compound; space group; theory; density ρ [g/cm^3]; formation energy with respect to competing phases [meV/atom]; cohesive energy [eV/atom]
AgS₄TlZn₂; I4̄2m, #121; r2SCAN; 5.29; 27; 3.04
AuKO; I4/mmm, #139; r2SCAN; 6.44; -57; 3.33